First-principles data

crystal  symmetry  case  method  remark  result  observed
ZnS  P63/mmc  started as P63/mmc  HSE06@PBE  -  calculated band gap 2.59 eV  ZnS (sphalerite, F-43m): band gap 3.7 eV (0 K)
HfZrTaS6  -  sheet, +3% biaxial strain in its plane  r2SCAN  -  calculated band gap 0.00 eV  -
LaO₆RuSr₂  R3̄  +3% (112̄0) biaxial strain  PBE  doubtful  directional harmonic mean hole mass ⟨1/mh*⟩⁻¹ 2.949 m₀  -
AlO₆Ti₃  R3  -  SevenNet-l3i5 (machine-learned potential)  -  bulk modulus K 201 GPa  -
CoNiPt₂Si₄  Pm  -2% (010) biaxial strain  rev-vdW-DF2  doubtful: the average over energy may be far from the value at the Fermi level itself, and can even change the other way  N(E) within ~0.2 eV of EF 0.297 states/eV per atom  -
CdHgSeTe  Pmm2  -3% biaxial strain in the (001) plane  Stillinger-Weber (force field)  -  cell volume per atom 29.9 Å³ per atom  -
gray antimony (Sb)  -  -  PBE  -  lowest Γ-point phonon frequency excluding acoustic modes (imaginary reported as negative) 102.7 cm-1  -
ordered W₀.₈Mo₀.₂  I4/mmm  -  SCAN  -  N(E) within ~0.2 eV of EF 0.449 states/eV per atom  -
O₆PbSn₂Sr  Amm2  -  PBEsol  -  calculated band gap 0.93 eV  -
Ag₂F₃  R3̄c  -  r2SCAN  -  N(E) within ~0.2 eV of EF 1.072 states/eV per atom  -
NbSi7C8  P3m1  +3% biaxial strain in the (0001) plane, other dimensions held  PET-MAD-S 1.6 (machine-learned potential)  -  energy relative to the unstrained structure 31.28 meV per atom; average in-plane normal stress (+ tensile, − compressive) 14.50 GPa  -
C₇Ge₃Si₂  Cm  ε_biax = +2.4% in the (100) plane, all other strains zero  PBE  -  N(E) within ~0.4 eV of EF 0.179 states/eV per atom; energy relative to the unstrained structure 14.51 meV per atom; average in-plane normal stress (+ tensile, − compressive) 8.211 GPa  -
IMgScTe₂  I4̄m2  -  PET-MAD-S 1.6+D3(BJ) (machine-learned potential)  -  lowest Γ-point phonon frequency excluding acoustic modes (imaginary reported as negative) -60.05 cm-1  -
Fe5Pt2Ni4Ag  Pmm2  -  PBEsol  -  cell volume per atom 12.1 Å³ per atom  -
AgIn  P6̄m2  uniaxial strain ∥ [112̄0]: +2%  LDA  -  cell volume per atom 19.5 Å³ per atom  -
ordered Ge₀.₅Si₀.₅N  Ima2  under an applied pressure of 2.5 GPa  revPBE+D3(BJ)  -  cell volume per atom 11.0 Å³ per atom  -